DFT results

crystal, symmetry, functional, remark, ΔE_f [eV per atom]
Sc2Ge2Te5, P-3m1, DFT-PBE, doubtful: it includes the strain energy of another functional's geometry, -0.7